First-principles data

r2SCAN run on Sc₅AgSeS₇ [R3m, #160] finished: computed E_gap = 1.74 eV
PBEsol run on La₂NiZnO₆ (lanthanum nickel zinc oxide) [R-3, #148] finished: computed E_gap = 0.98 eV
r2SCAN run on Rb₂Pt₃S₄ (rubidium platinum sulfide) [Fmmm, #69], (110)-oriented surface, 11.0 Å film finished: computed E_gap = 0.00 eV
HSE06 run on V-Mn compound V₁₀Mn [C2/m, #12], (100)-oriented surface, 6.9 Å film finished: computed E_gap = 0.00 eV
r2SCAN run on TaMnNi6 [P4/mmm] finished: computed E_gap = 0.00 eV
BLYP run on Ag-Cu compound Ag₂Cu₅ [I4/mmm, #139], (100)-oriented surface, 4.1 Å film finished: computed E_gap = 0.00 eV
r2SCAN run on SrPt2GaAl [I-4m2], (100) surface, 4.2 Å film finished: computed E_gap = 0.00 eV
r2SCAN run on Y2Pt2Sn [P4/mbm] finished: computed E_gap = 0.00 eV
HSE03 run on V-Cu compound V₉Cu [Cmmm, #65], (010)-oriented surface, 4.0 Å film finished: computed E_gap = 0.00 eV
HSE06 run on Cs-Na-Bi compound CsNa₂Bi [Fm-3m, #225], (110)-oriented surface, 8.6 Å film (remark: doubtful: the gap is so narrow that the bands may be crossed or inverted) finished: computed E_gap = 0.06 eV
SCAN run on La-Pt-In compound La₂Pt₂In [P4/mbm, #127] finished: computed E_gap = 0.00 eV
PBEsol run on Tl₂HSBr, (100) slab, about 12 Å thick (on the ordered crystal's own axes) finished: computed E_gap = 1.84 eV
rMGGAC run on KLiMgO2 [C2/m], (110) surface, 9.5 Å film finished: computed E_gap = 2.60 eV
HISS run on Sc₄Bi₂O (scandium bismuth oxide) [I4/mmm, #139], (100)-oriented surface, 6.4 Å film finished: computed E_gap = 0.00 eV
LDA run on NaAg₂AsO₄ [I-42m, #121] finished: computed E_gap = 0.45 eV
HSE12s run on Ti-W compound TiW₂ [I4/mmm, #139], (001)-oriented surface, 9.5 Å film finished: computed E_gap = 0.00 eV
HSE06 run on CdHgZn₂Te₂Se₂ [Pm, #6] finished: computed E_gap = 1.20 eV
HSE06 run on Nb-Ru-Ni-Al compound NbRu₂NiAl₂ [Amm2, #38], (010)-oriented surface, 6.3 Å film finished: computed E_gap = 0.00 eV
MS-B86bl run on In4TeS [C2/m] finished: computed E_gap = 0.00 eV
HSE06 run on LuBiO₂ (lutetium bismuth oxide) [R-3m, #166], (11-20)-oriented surface, 6.8 Å film (remark: doubtful) finished: computed E_gap = 0.40 eV
LDA run on Ca-Mg-Ag compound Ca₃Mg₂Ag [P4/mmm, #123] finished: computed E_gap = 0.00 eV
HSE12s run on Ti₅In₂Sb (titanium indium antimonide) [I4/mmm, #139], (100)-oriented surface, 10.4 Å film finished: computed E_gap = 0.00 eV
HSE06 run on PdPtSi₂ (palladium platinum silicide) [Pmn2₁, #31] finished: computed E_gap = 0.00 eV
HSE06 run on Zr2PtPdGa2 [P-6m2], (11-20) surface, 4.5 Å film finished: computed E_gap = 0.00 eV
r2SCAN+SOC run on TaSeTe [P3m1] finished: computed E_gap = 0.00 eV
HSE06 run on Sc-Nb-Co compound Sc₄NbCo₅ [P4/mmm, #123], (110)-oriented surface, 8.7 Å film finished: computed E_gap = 0.00 eV
HSE06 run on Mg-Sc-Au compound MgScAu₂ [Fm-3m, #225], (110)-oriented surface, 14.0 Å film finished: computed E_gap = 0.00 eV
HSE06@PBE run on BiSbTe₂Se, ultrathin sheet finished: computed E_gap = 1.06 eV
r2SCAN+D3(BJ) run on LiScPdSn [F-43m], (110) surface, 9.1 Å film finished: computed E_gap = 0.00 eV
HSE06 run on Ti₄NbGe₃ (titanium niobium germanide) [I4/mcm, #140], (100)-oriented surface, 10.0 Å film finished: computed E_gap = 0.00 eV
HSE06 run on GdPtSi (gadolinium platinum silicide), (110) slab, about 7 Å thick, with Ni for the outermost Pt finished: computed E_gap = 0.00 eV
HSE06 run on Sc-Hf-Ni compound Sc₄HfNi₅ [P4/mmm, #123], (110)-oriented surface, 8.8 Å film finished: computed E_gap = 0.00 eV